Computed values

Calculations on a freestanding sheet of tetrafluorogermane with r²SCAN+SOC yield a calculated bandgap energy of 5.7 eV.